Computed values

We ran rev-vdW-DF2 on Pt2ZnPb2 (P-3m1) and found that its density of states within about 0.2 eV of the Fermi energy is 0.435 states/eV per atom.

We ran HISS on BaNiSn2 (Cmcm) and found that its density of states within about 0.2 eV of the Fermi energy is 0.413 states/eV per atom.